DFT results

With r²SCAN+rVV10, we obtain for the reaction P=O + HF → P(F)-OH of one molecule with one P=O bond in borophosphosilicate glass with three B and two P to 14 Si (modelled as Si28B6P4O75) (at one 1.46 Å bond picked for a low transition state and for a low product, with the attacked P bonded to 4 O, and the double bond's O to 1 P) (remark: the glass is a bond-switching model) a ΔE_ZPE (free gas + empty glass → pre-reactive complex) of 0.07 eV and a ΔZPE of reaction (vs. free molecule + bare glass) of 0.12 eV. With r²SCAN+rVV10, we obtain for the reaction Si-O + H2O → Si-OH + H-O of one molecule with one Si-O bond in OSG (SiCOH) with one methyl group per Si atom (modeled as Si22C22O33H66) (attack on Si bonded to 3 O and 1 C, cleaving one typical 1.63 Å bond to O that bridges 2 Si at 148°) (remark: the glass is a bond-switching model) a ΔE_ZPE (free gas + empty glass → pre-reactive complex) of 0.09 eV and a ΔZPE of reaction (vs. free molecule + bare glass) of 0.09 eV. With r²SCAN+rVV10, we obtain for the reaction Si-O + HCl → Si-Cl + H-O of one molecule with one Si-O bond in SiO2 glass with six Si atoms per OH group (represented by Si36O75H6) (site selected for a low-lying product state, Si–O distance 1.61 Å, first shell of 4 O for the attacked Si and 2 Si for the leaving O, Si–O–Si = 141°) (remark: the glass is a bond-switching model) a ΔE_ZPE (free gas + empty glass → pre-reactive complex) of 0.05 eV, a ZPE correction to the TS energy (relative to the gas-phase molecule and the empty glass) of 0.06 eV and a ΔZPE of reaction (vs. free molecule + bare glass) of 0.14 eV. With r²SCAN+rVV10, we obtain for the reaction Si-N + HF → Si-F + H-N of one molecule with one Si-N bond in Si4O5N2 (amorphous) (one bond selected for low E_TS, r = 1.62 Å, θ(Si–N–Si) = 142°, nearest neighbors of attacked Si: 3 N and 1 O, of leaving N: 2 Si) (remark: a learned potential made the glass) a ΔE_ZPE (free gas + empty glass → pre-reactive complex) of 0.07 eV. Calculations on the reaction Si-O + NH3 → Si-NH2 + H-O of one molecule with one Si-O bond in organosilicate glass (SiCOH) with CH2 as a quarter of its bridges (modelled as Si32C16O48H32) (at one 1.62 Å bond picked for a low product, with the attacked Si bonded to 4 O, and the leaving O to 2 Si at an angle of 131° to the bond) with r²SCAN+rVV10 (remark: the glass is a bond-switching model) yield a ΔE_ZPE (free gas + empty glass → pre-reactive complex) of 0.04 eV, a ZPE correction to the TS energy (relative to the gas-phase molecule and the empty glass) of 0.05 eV and a ΔZPE of reaction (vs. free molecule + bare glass) of 0.06 eV. Calculations on the reaction Si-C + H2O → Si-OH + H-C of one molecule with one Si-C bond in SiCO glass without hydrogen (carbon content 9 at.%, represented by Si42C10O64) (at one bond of length 1.94 Å chosen for a low saddle-point energy, nearest neighbours 3 O and 1 C for the attacked Si and 4 Si for the leaving C (at 106°, 110° and 114° relative to the bond)) with r²SCAN+rVV10 (remark: the glass is a bond-switching model) yield a ΔE_ZPE (free gas + empty glass → pre-reactive complex) of 0.08 eV, a ZPE correction to the TS energy (relative to the gas-phase molecule and the empty glass) of 0.08 eV and a ΔZPE of reaction (vs. free molecule + bare glass) of 0.12 eV. Calculations on the reaction Si-O + H2S → Si-SH + H-O of one molecule with one Si-O bond in organosilicate glass (SiCOH) with two methyl groups to three Si (modelled as Si27C18O45H54) (at one 1.63 Å bond picked for a low transition state, with the attacked Si bonded to 3 O and 1 C, and the leaving O to 2 Si at an angle of 140° to the bond) with r²SCAN+rVV10 (remark: the glass is a bond-switching model) yield a ΔE_ZPE (free gas + empty glass → pre-reactive complex) of 0.05 eV and a ΔZPE of reaction (vs. free molecule + bare glass) of 0.12 eV. Calculations on the reaction P=O + H2O → P(OH)-OH of one molecule with one P=O bond in phosphosilicate glass (PSG) with P:Si = 1:8 (Si32P4O74 model) (one typical 1.45 Å bond, attacked P center with r_P–O = 1.45/1.55/1.55/1.59 Å, O of P=O coordinated by 1 P) with r²SCAN+rVV10 (remark: the glass is a bond-switching model) yield a ΔE_ZPE (free gas + empty glass → pre-reactive complex) of 0.09 eV, a ZPE correction to the TS energy (relative to the gas-phase molecule and the empty glass) of 0.01 eV and a ΔZPE of reaction (vs. free molecule + bare glass) of 0.14 eV. Calculations on the reaction Si-H + H2O → Si-OH + H2 of one molecule with one Si-H bond in amorphous hydrogenated silicon carbide (a-SiC:H) containing 42 at.% hydrogen (Si40C44H60 model) (at one 1.49 Å Si–H bond selected for a low product energy, attacked Si coordinated by 1 H and 3 C, leaving H by 1 Si) with r²SCAN+rVV10 (remark: the glass is a bond-switching model) yield a ΔE_ZPE (free gas + empty glass → pre-reactive complex) of 0.07 eV, a ZPE correction to the TS energy (relative to the gas-phase molecule and the empty glass) of -0.03 eV and a vibrational zero-point term in the reaction energy (starting from the free molecule and the gas-free glass, ending with the by-product as free gas) of -0.15 eV. Calculations on the reaction Si-O + H2O → Si-OH + H-O of one molecule with one Si-O bond in amorphous SiO_x (x = 1.5) in a supercell of composition Si44O66 (single 1.64 Å Si-O bond singled out for a low TS, attacked Si center bearing 3 O and 1 Si, outgoing O attached to 2 Si with its other bond 141° from the one that breaks) with r²SCAN+rVV10 (remark: the glass is a bond-switching model) yield a ΔE_ZPE (free gas + empty glass → pre-reactive complex) of 0.08 eV, a ZPE correction to the TS energy (relative to the gas-phase molecule and the empty glass) of 0.00 eV and a ΔZPE of reaction (vs. free molecule + bare glass) of 0.11 eV. With r²SCAN+rVV10, we obtain for the reaction Ta-O + NH3 → Ta-NH2 + H-O of one molecule with one Ta-O bond in Ta2O5 (amorphous) (scission of a representative 2.02 Å bond, with 6 O around the attacked tantalum and 2 Ta subtending 167° at the leaving oxygen) (remark: a learned potential made the glass; other bonds change too) a ΔE_ZPE (free gas + empty glass → pre-reactive complex) of 0.15 eV. Calculations on the reaction Si-Si + HF → Si-F + H-Si of one molecule with one Si-Si bond in amorphous SiO_x (x = 1.75) in a supercell of composition Si40O70 (at one 2.37 Å bond selected for low transition-state energy, attacked Si coordinated by 3 O and 1 Si, leaving Si by 3 O and 1 Si, its other bonds at 107°, 110° and 112° to the breaking bond) with r²SCAN+rVV10 (remark: the glass is a bond-switching model) yield a ΔE_ZPE (free gas + empty glass → pre-reactive complex) of 0.07 eV and a ΔZPE of reaction (vs. free molecule + bare glass) of 0.09 eV.